First-principles data

Pb3Sn2HgTe6 in Pm, Sb dopant on a Te site (Sb_Te) (next to 5 Pb and 1 Sn), 1 in 12 | BLYP (remark: doubtful: it includes the strain energy of another functional's geometry) | substitution energy 1.23 eV
K2CaSnO4 in P2/m, F dopant on an O site (F_O) (next to 1 Ca and 2 Sn), 1 in 16 | SevenNet-0 (machine-learned potential) | substitution energy -1.23 eV
Cu7In6 in R-3m, Zn substituting for In (16-fold site), 1 in 24 | PET-OMAD-S (machine-learned potential) | substitution energy -0.30 eV
LaAg9Zn3 in P-1, Pb substituting for Ag (10-fold site), 1 in 18 | hybrid DFT (HSE06) | substitution energy 0.27 eV
post-titanite CaGe2O5, Au dopant on a Ca site (Au_Ca), 1 in 4 | hybrid DFT (HSE06) | substitution energy 9.08 eV
SbTe in P-3m1, Cr dopant on a Sb site (Cr_Sb) (site 3 of 3), 1 in 18 | r²SCAN+D3(BJ) (remark: doubtful) | substitution energy 1.02 eV
Hf2MoPtSi2 in Pmc2_1, Ge dopant on a Si site (Ge_Si) (site 1 of 2), 1 in 8 | mBEEF (remark: doubtful: it includes the strain energy of another functional's geometry) | substitution energy 0.18 eV
NbSi3C4 in Pm, Ge substituting for C (site 1 of 8), 1 in 16 | r²SCAN+SOC | substitution energy 3.61 eV
Y2BiO2 in I4/mmm, Re dopant on an Y site (Re_Y), 1 in 10 | DFT-PBEsol | substitution energy 8.47 eV
Pt5GaBi in P4/mmm, Sn substituting for Bi, 1 in 4 | DFT-PBEsol | substitution energy -1.09 eV
Ba2AgIn2 in C2/m, Mg substituting for In (3-fold site), 1 in 12 | DFT-PBEsol | substitution energy 0.72 eV
ScHfPd4Ga2 in P-6m2, W dopant on a Hf site (W_Hf), 1 in 4 | DFT (r2SCAN) | substitution energy 3.37 eV
Sn2TiO4 in P4_2/mbc, Zr dopant on a Sn site (Zr_Sn), 1 in 8 | MACE-MPA-0 (machine-learned potential) | substitution energy -2.53 eV
Bi2Te3-type In2Te3 in R-3m, Cd substituting for In, 1 in 14 | rVV10 | substitution energy 0.23 eV
Pb4Sn4Se3Te5 in Cm, Ge dopant on a Pb site (Ge_Pb) (site 1 of 3), 1 in 8 | hybrid DFT (HSE06) (remark: doubtful: it includes the strain energy of another functional's geometry) | substitution energy 0.94 eV
chalcopyrite CdSiAs2, Sb dopant on a Cd site (Sb_Cd), 1 in 8 | DFT-PBEsol | substitution energy 2.07 eV